Simulation summary

uncovered (0001) face of cobalt, surface Co atom (bonded to 9 Co, and to 2 C of the adsorbate; 0.2 Å above the adsorbate-free surface's top heavy atom) beside reacted AlEt3 (split into C4H10Al (on Co) and C2H5 (on Co)), adsorbed at a surface density of 1.19 × 10¹⁴ per cm² / r2SCAN+rVV10 (remark: other products may be lower) / minimum Co–Co bond length 2.48 angstrom / largest bond length d(Co–Co) 2.52 angstrom / smallest r(Co–C) to the adsorbed species 2.16 angstrom / d_max(Co–C_ads) 2.36 angstrom